First-principles data

formula & system & method & remark & result \\
\hline
substrate-free Hf0.5Zr0.5O2 film 6 cation layers thick, cut parallel to the (010) plane of the antipolar Pbca crystal & indices in the a, b, c = 10.0, 5.2, 5.1 Å setting, Hf/Zr alternating plane by plane, after adsorption of 2 H2O per side per 51 Å² cell & r2SCAN on r2SCAN+rVV10 geometries & the same calculation in r2SCAN+rVV10 missed its lab check & γ_surf (mean of both faces, relative to the crystal and free H2O at 0 K) 0.42 J/m²; mean H2O uptake energy per molecule, relative to the adsorbate-free film (negative if downhill) -2.227 eV \\
substrate-free ZrO2 film with a thickness of 2 cation layers, cut parallel to the (100) plane of the polar Pca21 crystal & c as the polar axis, uptake of 2 H2O per surface in a 26 Å² cell & HSE06 on r2SCAN+rVV10 geometries & the same calculation in r2SCAN+rVV10 missed its lab check & γ_surf (mean of both faces, relative to the crystal and free H2O at 0 K) -0.01 J/m² \\
free-standing (011) slab of monoclinic (P21/c) HfO2 with 6 cation layers & clean surface & one-shot HSE06 on r2SCAN+rVV10 orbitals and geometries & not checked against measurements & γ_surf (mean of both faces) 1.61 J/m²; excess energy over the monoclinic bulk crystal (space group P21/c) 623.9 meV per cation \\